orthorhombic Ba<sub>2</sub>IrPtIn<sub>4</sub> (space group #38), +2% [010] uniaxial strain, lateral dimensions fixed by optPBE-vdW (remark: doubtful) -> electronic density of states near the Fermi level (within about 0.2 eV) 0.423 states/eV per atom
LaSH (space group P-6m2) by DFT (LDA) -> volume 17.3 Å^3/atom